First-principles data

1. Cd₃Hg₂S₂Te₃ (Cm), +3% (001) biaxial strain: Stillinger-Weber (force field) atomic volume 30.9 Å³ per atom
2. BiSbTe₃ (Pmc2₁), under biaxial strain of +1.6% in the (001) plane, other dimensions fixed: PBE+D3(BJ) theoretical direct gap Eg,dir 0.416 eV
3. Cu₃S₂Se (P6̄m2), -3% (0001) biaxial strain: DFT-PBEsol atomic volume 16.5 Å³ per atom
4. Pt₂LiAg₃H₄ (C2): DFT-PBE mean density of states in a window of roughly ±0.2 eV centred on EF 0.120 states/eV per atom
5. ZrGeSiN₄ (Cm): PBE0@PBE (remark: doubtful: the step to a band edge, which was taken from another method's bands, may not hold here) theoretical band gap Eg 2.12 eV
6. MgZn2O3 (Cm), Cm order with 44% unlike pairs: DFT-PBE total energy minus that of the Cm configuration in which 39% of pairs are unlike -1.348 meV atom⁻¹
7. ordered RuGe₀.₇₅Si₀.₂₅ (R3), under biaxial strain of +2% in the (0001) plane, other dimensions fixed: HSE06@PBE (remark: doubtful: the step to a band edge, which was taken from another method's bands, may not hold here) theoretical direct gap Eg,dir 0.295 eV
8. ordered Zn₀.₂₅Cd₀.₇₅Se (P4̄3m): PBE+D3 CBM effective mass 0.07 m_e
9. ordered Hg₀.₅Zn₀.₅S (R3m): DFT-PBEsol modulus of rigidity (Hill average) 22.39 GPa, Young's modulus (Voigt–Reuss–Hill average) 60.40 GPa, elastic modulus C11 96.68 GPa, elastic modulus C12 47.39 GPa, elastic modulus C13 48.40 GPa
10. wurtzite ZnS (P63mc): mBJ theoretical band gap Eg 3.70 eV; vs lab value: band gap 3.91 eV (2H, 2 K, gap at Gamma)
11. KScTi2O6 (Pmm2): DFT-r2SCAN enthalpy of formation -3.27 eV/atom
12. HfSn2SiO8 (Pmmm), +2% biaxial strain in the (001) plane: DFT-r2SCAN longest Hf–X distance (X = first-shell neighbor) 2.043 Å, εzz (z normal to the (001) plane) -0.648 %
13. TiSSe (P3m1): PBE+D3(BJ) elastic modulus C13 14.56 GPa, elastic modulus C33 51.63 GPa, elastic modulus C44 19.72 GPa
14. Si₃CGe₂ (Cm), under biaxial strain of +2% in the (010) plane, other dimensions fixed: DFT-r2SCAN mean density of states in a window of roughly ±0.4 eV centred on EF 0.113 states/eV per atom
15. TaPtS₄ (P2/m): PBE+D3(BJ) ⟨d⟩ from the S site to its 3 NNs 2.446 Å
16. PtPdGeSi (Pmn2₁), +2% uniaxial deformation along [001], cell otherwise fixed: DFT-PBEsol theoretical band gap Eg 0.00 eV
17. RbLaRu₂O₆ (P4/mmm): DFT (LDA) (remark: doubtful: it includes the strain energy of another functional's geometry) enthalpy of formation -2.08 eV/atom
18. Mg₂Cd₂ZnHgTe₆ (C2), under biaxial strain of +1% in the (100) plane, other dimensions fixed: DFT-r2SCAN direction-averaged hole mass mh (harmonic mean) 0.259 m_e, E(ε) − E(0) 1.789 meV atom⁻¹, average in-plane stress (tensile positive) 0.835 GPa
19. Sr2PtSO6 (C2/m): DFT-PBE (remark: doubtful: it includes the strain energy of another functional's geometry) enthalpy of formation -1.59 eV/atom
20. VNiSi (F4̄3m): SevenNet-0 (machine-learned potential) (remark: without LO-TO splitting) highest-frequency Γ mode without LO–TO splitting 325 1/cm
21. SnO₂ (P3₁21): PBEsol0 theoretical direct gap Eg,dir 3.989 eV; vs lab value: SnO2 (P42/mnm): band gap 3.5 eV (n-type electrode)
22. Co3In6Al4 (P63/mmc): DFT-PBE a 8.016 Å, c 8.242 Å
23. KPb2SbF2 (P-6m2), at 2 GPa: LAK mean density of states in a window of roughly ±0.2 eV centred on EF 0.116 states/eV per atom
24. Ba2LaTaO6 (C2/m), -2% biaxial strain in the (001) plane: LAK theoretical band gap Eg 4.23 eV